Computed values

- Si (space group Fd-3m), ordered alloy with Zn substituting for 1 of 16 Si atoms, charge-neutral Si15Zn cell with F-43m symmetry, under [111] uniaxial tensile stress, remaining stresses zero: RPBE (remark: not checked against measurements; earlier instabilities weren't tested) ideal strength in tension (first peak of the true stress vs. strain curve) 16.4 GPa, engineering strain at the peak of the tensile stress–strain curve 18.6 %, change in ideal tensile strength relative to the pure host -10.6 %